We ran r2SCAN on SrTi2O4 in Cmcm (constrained to the CaTi2O4 lattice) and found that its calculated energy gap is 0.00 eV.
When Ca2TiSnO6 in Fm-3m (constrained to the Pb2TiSnO6 lattice) is calculated with PBEsol+U, the calculated energy gap is 2.96 eV.
We ran HSE06 on YNbSe4 in I41/a (under 6 GPa) and found that its calculated energy gap is 1.01 eV.
We ran rSCAN on Ca2MgRhO6 in R-3 (-3.6% biaxial strain in the (0001) plane) (remark: not the ground state) and found that its calculated energy gap is 0.00 eV.
We ran WC on Mn3B in Pnma (on the lattice of Mn3C) and found that its calculated energy gap is 0.00 eV.
When TiRhCoPb in R3m (constrained to the TiRhCoSn lattice) is calculated with r2SCAN, the calculated energy gap is 0.23 eV.
We ran MS-B86bl on Mn2FePt9 in P-3m1 and found that its calculated energy gap is 0.00 eV.
When LaInS2 in R-3m (under 1 GPa) is calculated with r2SCAN, the calculated energy gap is 1.68 eV.